Calculated properties

When one additional Rh atom in an amorphous borosilicate network with four B atoms per 15 Si atoms (q = +2, midgap Fermi level, mean over the most stable site in each supercell) is calculated with PBEsol on r2SCAN geometries (remark: not checked against measurements; the glass is a bond-switching model), the dissolution energy relative to bulk Rh is 7.13 eV and the solution energy with a gas-phase Rh atom as reference is 0.46 eV.
When an O atom (bonded to 4 In; 3.68 Å from the defect) at interstitial H (charge -1; as a hydroxyl; nearest metals In at 2.5 Å, In at 2.6 Å, In at 2.8 Å, In at 2.9 Å and In at 3.3 Å) in glassy In2O3 is calculated with r2SCAN (remark: such values missed their lab check; a learned potential made the glass; it may ionize in a larger cell; metals trap two of the electrons, and in HSE06 such forms are almost never as stable as charge +1; the sign means little, as η is near 1), the C_Q (e²qQ/h) of ¹⁷O is -0.99 MHz and the electric-field-gradient (EFG) asymmetry η is 0.92.
We ran binary-encounter-Bethe (BEB) theory on G0W0 levels//ωB97X-D3(BJ) on gaseous GaCl2(NEtMe) (name: dichloro(ethylmethylamido)gallium) (remark: not checked against measurements) and found that its peak position of the electron-impact ionization cross section is 74 eV.
We ran RPBE on Sn at the Σ3 (111)[1-10] symmetric tilt grain boundary in fcc Ir (one solute atom per 0.77 nm²) (remark: the same calculation in r2SCAN missed its lab check) and found that its minimum segregation energy over all sites, relative to a substitutional site in bulk Ir (negative if bound) is -0.10 eV.
We ran BEEF-vdW on rescaled rev-vdW-DF2 geometries on outward fluorine transport at the (110)-oriented niobium surface (1.6 F atoms/nm², from the lowest-energy site at a depth of 2.15–4.3 Å to the lowest-energy site within 2.15 Å below the surface) (remark: not checked against measurements) and found that its overall activation energy (no ZPE) is 0.82 eV.
When N at the O site near the SiO2-on-Al0.25Ga0.75N polar-face interfaces (5.6 Å into amorphous SiO2 from interface 1 (metal-polar Al0.25Ga0.75N(0001)/SiO2), site bonded to 2 Si) is calculated with HSE06 (remark: one site in one model), the M_tot (spin) for charge state 0 is 1 μ_B, the nearest-neighbour distance of the N atom (N–Si), q = 0 is 1.726 Å, the IAO charge on the nitrogen atom (q = 0) is -0.80 e and the largest atomic Hirshfeld spin population, on N, charge state 0 is 0.77 μ_B.
We ran r2SCAN+rVV10 on the etch step (*Ge)GeH3 + *Ge-H → *Ge + *Ge + GeH4(g) (GeH4 leaving, with a neighbour's H; once the site has reacted with 2 H2) on Ge(100)(2×1) with two H atoms per dimer (one on each Ge) (cell area 1.28 nm²) and found that its Ge-H distance at the transition state (a bond that the reaction forms) is 1.59 Å, its germanium–hydrogen separation in the transition state for the bond that breaks is 1.89 Å and its TS bond distance of the Ge–Ge bond cleaved in the reaction is 3.40 Å.
When the bimolecular gas-phase insertion step SiHCl + HfF4 → Hf(SiHClF)F3 is calculated with ωB97X-D3(BJ) (remark: an atom bridges the metal and another atom in the product), the Hf···F separation in the product after cleavage of this bond is 3.78 Å, the Mayer bond index for the cleaved Hf-F bond in the product is 0.00, the new Hf–Si bond length in the product is 2.68 Å, the MBO(Hf–Si) for the new bond in the product is 0.79, the new Si–F bond length in the product is 1.60 Å and the MBO(Si–F) for the new bond in the product is 1.12.